amorphous HfO2 with 6.7 OH per nm², reaction O-H* + ZrCp(NMe2)3 → O-Zr(C5H5)(NMe2)2* + HNMe2 (ZrCp(NMe2)3 = (cyclopentadienyl)tris(dimethylamido)zirconium) at a full inhibitor layer of (dimethylamino)trimethylsilane (bound by SiMe3(NMe2) + H* → SiC3H9* + C2H7N; 2.5 per nm²), 1.19 nm² cell, gas at 10 Pa; transition-state theory on rev-vdW-DF2//r2SCAN+rVV10 (remark: not checked against measurements; a surface atom is drawn up, over an unknown barrier; an unconfirmed saddle; one patch of a glass that a learned potential made; with estimated vibrations); Arrhenius activation energy of the reaction from the adsorbed state at 250 °C: 2.11 eV; log10 k_fwd (k_fwd in s⁻¹, adsorbed reactant) at 250 °C: -10.6; log10(k_−1/s⁻¹) for the reverse step at 250 °C: 5.1; decadic logarithm of the reaction probability per incident molecule at 250 °C: -24.2
bare W(110), MoCl5 adsorbed on a full inhibitor layer of butylsilane (bound by SiH3(nBu) → SiC4H11* + ½ H2; 4.7 per nm²), 1.48 nm² cell; transition-state theory on optB88-vdW//r2SCAN+rVV10 (remark: not checked against measurements; the adsorbed precursor is ionized, so this holds only at about one per cell; with estimated vibrations); kB T² d ln k_des/dT for molecular desorption at 400 °C: 1.22 eV; lg(k_des/s⁻¹), molecular desorption, T = 250 °C: 5.1; lg(k_des/s⁻¹), molecular desorption, T = 400 °C: 7.7; lg(k_des/s⁻¹), molecular desorption, T = 550 °C: 9.4